Calculated properties

At the DFT-r2SCAN level, an O atom (bonded to 4 Zn; 3.60 Å from the defect) at interstitial H (charge -1; as a hydroxyl; nearest metals In at 2.4 Å, Zn at 2.5 Å, Zn at 2.5 Å, In at 2.6 Å and Zn at 3.4 Å) in amorphous In-Zn oxide (In:Zn = 1:2) (remark: not checked against measurements; a learned potential made the glass; it may ionize in a larger cell; metals trap two of the electrons, and in HSE06 such forms are almost never as stable as charge +1; without the cell's charged background, about 0.2 eV higher per unit of positive charge; with the core hole its sign may differ) shows an initial-state O 1s binding-energy shift (relative to its element's mean in the defect-free film) of 0.36 eV and an initial-state O 1s binding-energy shift (relative to the same atom without the defect) of -0.03 eV.